{"formula": "R3m-structured InGaZnO4 with 4.9×10²⁰ W atoms per cubic centimeter in place of 4% of its In atoms", "case": "Ga and Zn on distinct layers, neutral supercell dopants, host r2SCAN lattice constants, 3m site symmetry, SOC neglected", "xc": "TASK on r2SCAN geometries", "remark": "not checked against measurements; dopant states pin the Fermi level, so the carrier count is an estimate", "average energy of the spin-majority W d-derived level within the conduction band, referenced to the valence-band maximum [eV]": 2.94, "lower edge of the majority-spin W d band in the conduction band relative to the VBM [eV]": 2.62, "upper edge of the majority-spin W d band in the conduction band, above the VBM [eV]": 3.04, "occupancy of the majority-spin W d-like state in the CB [%]": 88, "percentage of the majority-spin W d level in the conduction band residing on W [%]": 75}